DFT results

HSE06 ΔSCF on r2SCAN+rVV10 geometries gives a surface Zr atom (bonded to 6 O, and to F of the adsorbate; 1.7 Å below the adsorbate-free surface's top heavy atom) beside reacted HF (split into F (on Zr) and H (on O)) on hydroxylated m-ZrO₂(1̄11) at a bridging OH coverage of 4.5 nm⁻² (coverage 0.75 per nm²) (remark: its lab check passed, but had no case like this; other products may be lower; less sure for a transition metal in a compound) a Zr 3d5/2 CLS relative to the substrate component of 0.17 eV.
PBEsol ΔSCF on r2SCAN+rVV10 geometries gives a Zr atom (bonded to 4 Cl, and to 2 O of the surface) of intact adsorbed ZrCl4 on amorphous SiO₂ surface at a coverage of 4.1 OH per nm² (coverage 0.69 per nm²) (remark: not checked against measurements; one small patch, and a learned potential made the glass; the surface is metastable, as it has a lower form; less sure for a transition metal in a compound) a Zr 3d5/2 core-level shift with respect to Zr bound to 4 Cl atoms in gaseous ZrCl₄ of -1.25 eV.